r2SCAN+D3(BJ)-ATM predicts that Sr4AsBiO (space group I4mm) (remark: without LO-TO splitting) has an ω_max(Γ) of 318 cm^-1.
PET-MAD-S 1.6 (machine-learned potential) predicts that LaRu2GeP (space group I4mm, No. 107) (remark: without LO-TO splitting) has an ω_max(Γ) of 350 cm^-1.